Simulation summary

1. V4W5 in C2/m: MACE-MPA-0 (machine-learned potential) ΔHf -0.1 eV per atom
2. Y9Al3SO2 in P-3m1: r2SCAN ΔHf -1.3 eV per atom
3. Sc5ZrIn4 in P4/mmm: r2SCAN ΔHf -0.5 eV per atom
4. InSb2Se in R3m, 2D sheet, 1 ML: rVV10 ΔHf 0.0 eV per atom
5. La3Mn2N5 in Immm: PBEsol (remark: not the ground state) ΔHf -1.1 eV per atom
6. ZrTeS4 in C2/m: rVV10 ΔHf -0.9 eV per atom
7. CaRuB in P4/nmm: HSE06 (remark: doubtful: it includes the strain energy of another functional's geometry) ΔHf -0.4 eV per atom
8. ScZr3Ru4 in R-3m: PBEsol ΔHf -0.7 eV per atom
9. AuCuSi in F-43m: r2SCAN ΔHf 0.0 eV per atom
10. In4SnTe5 in I4/mmm: r2SCAN ΔHf -0.4 eV per atom
11. TaAl in I41/amd: PET-OMAD-S (machine-learned potential) ΔHf -0.2 eV per atom; vs experiment: TaAl (phase not stated): formation enthalpy -19.2 kcal/mol (298 K)
12. CoGa2Al6 in Immm: LDA (remark: doubtful: it includes the strain energy of another functional's geometry) ΔHf -0.2 eV per atom
13. FeAl3 in P42/mnm: PET-OMat-S (machine-learned potential) ΔHf -0.3 eV per atom; vs experiment: FeAl3 (C2/m): formation enthalpy -105 kJ/mol, or -0.273 eV/atom (298 K)
14. ErSnGe in Cmcm: r2SCAN ΔHf -0.6 eV per atom
15. Li2Sr2AsP in Pmc21: PBEsol ΔHf -1.0 eV per atom
16. InCrBF6 in P1: PBEsol ΔHf -2.3 eV per atom
17. GaB2P2Sb in P3m1: LDA (remark: doubtful: it includes the strain energy of another functional's geometry) ΔHf 0.1 eV per atom
18. ScBiSe3 in R3m: MACE-MPA-0+D3(BJ) (machine-learned potential) ΔHf -1.1 eV per atom
19. Hf2Rh2In in P4/mbm: SevenNet-l3i5 (machine-learned potential) ΔHf -0.8 eV per atom
20. TaW3N4 in P-6m2: LDA (remark: doubtful: it includes the strain energy of another functional's geometry) ΔHf -1.0 eV per atom
21. La2Se3 in R-3c: PBEsol ΔHf -1.9 eV per atom; vs experiment: La2Se3 (cubic, I-43d): formation enthalpy -933 kJ/mol, or -1.934 eV/atom (298 K)
22. FePd2Cu in P4/mmm: HSE06 (remark: doubtful: it includes the strain energy of another functional's geometry) ΔHf -0.3 eV per atom
23. Pd4Ag3AuZn2 in Amm2: PBEsol ΔHf -0.3 eV per atom
24. LaYSc2O6 in Pmn21: HSE06 ΔHf -3.7 eV per atom
25. Hf2Pt2AlSb in I-42d: LAK (remark: doubtful: it includes the strain energy of another functional's geometry) ΔHf -1.1 eV per atom
26. KTlCu2Cl4 in I222: SCAN+rVV10 (remark: doubtful: it includes the strain energy of another functional's geometry) ΔHf -1.1 eV per atom
27. Hf2CuGa in Fm-3m: mBEEF (remark: doubtful: it includes the strain energy of another functional's geometry) ΔHf -0.3 eV per atom
28. TiNbVSn in F-43m: GAM (remark: doubtful: it includes the strain energy of another functional's geometry) ΔHf -0.2 eV per atom
29. Nb6Ta3Mo2Ti in Immm: PBEsol ΔHf 0.0 eV per atom
30. BiSb5SeTe8 in Cm: rVV10 ΔHf -0.1 eV per atom
31. stannite Cu2CdGeSe4 in I-42m: PET-MAD-S 1.6 (machine-learned potential) ΔHf -0.4 eV per atom
32. BaGa2Si2 in Cmcm: MACE-MPA-0 (machine-learned potential) ΔHf -0.3 eV per atom